{"compound": "BeZnTe2", "space_group": "R3m", "system": "+4.5% biaxial (0001) strain at constant perpendicular cell length", "method": "DD-PBE0", "computed direct band gap [eV]": 2.303}
{"compound": "W3MoS2Se6", "space_group": "P3m1", "system": "biaxial ε∥ = -0.75%, (0001) plane", "method": "HSE06+D3(BJ)", "computed direct band gap [eV]": 1.397, "E_strain [meV/atom]": 1.878, "⟨σ∥⟩ (tension positive) [GPa]": -2.230}
{"compound": "Mg2SnSiP4", "space_group": "I-4", "method": "SCAN0", "computed direct band gap [eV]": 3.124}
{"compound": "SnGe3Se3Te", "space_group": "Pm", "system": "-2.4% biaxial strain in the (001) plane, other dimensions held", "method": "MS1", "computed direct band gap [eV]": 0.497}
{"compound": "NaHg2GaTe4", "space_group": "I-42m", "system": "on the lattice of AgHg2GaTe4", "method": "LDA", "computed direct band gap [eV]": 0.197}
{"compound": "Sn2Ge2Se3Te", "space_group": "Pm", "system": "+1.5% uniaxial strain along [010]", "method": "DD-RSH-CAM", "computed direct band gap [eV]": 0.923}
{"compound": "Zr4Pt3NiGe4", "space_group": "R3m", "method": "AM05", "computed direct band gap [eV]": 1.274}
{"compound": "HgCdTe2", "space_group": "P3m1", "system": "on the lattice of PbCdTe2", "method": "HSEsol", "computed direct band gap [eV]": 0.358}
{"compound": "Ba5Se4Te", "space_group": "I4/m", "method": "r2SCAN0", "computed direct band gap [eV]": 3.679}
{"compound": "CsAg2Br3", "space_group": "Immm", "system": "on the lattice of CsAg2Cl3", "method": "HSE06", "computed direct band gap [eV]": 3.393}
{"compound": "Mg3Pb2HgS6", "space_group": "P3m1", "system": "lattice parameters set to Mg3Cd2HgS6 values", "method": "HSE06", "computed direct band gap [eV]": 2.030}
{"compound": "Hf2N2O", "space_group": "I4/mmm", "method": "HSE06", "computed direct band gap [eV]": 3.387}
{"compound": "B3NP2", "space_group": "Imm2", "method": "LDA", "computed direct band gap [eV]": 1.067}
{"compound": "InGa3Te2Se2", "space_group": "R3m", "method": "DD-r2SCANH+SOC", "computed direct band gap [eV]": 0.937}
{"compound": "BiGaO3", "space_group": "R-3", "method": "revTPSS", "computed direct band gap [eV]": 3.207}
{"compound": "MgCd2S2Te", "space_group": "P3m1", "system": "+4.5% biaxial strain in the (0001) plane", "method": "DSH", "computed direct band gap [eV]": 1.720}